First-principles data

Ti(N(CH3)2) adsorbed on N/Ti-terminated TiN(100); rev-vdW-DF2; shortest interfacial Ti–N bond, adsorbate Ti to surface N: 1.88 Å; shortest adsorbate-surface Ti-Ti bond length: 2.81 Å; shortest interfacial N–Ti bond, adsorbate N to surface Ti: 2.31 Å; Ti-N bond length of the adsorbed species: 2.03 Å; longest carbon-nitrogen bond length in the adsorbate: 1.47 Å